P21/c monoclinic phase of Hf₀.₅Zr₀.₅O₂ with Si dopants on 3.12% of cation sites and Ce co-dopants on 3.12%, unstressed, disorder represented by a single Hf₁₅Zr₁₅SiCeO₆₄ quasirandom cell by r2SCAN+rVV10 -> effective coordination number around Ce 6.5, mean bond distance of Ce to its bonded neighbours 2.241 Å, effective coordination number around O 3.2, mean bond distance of O to its bonded neighbours 2.106 Å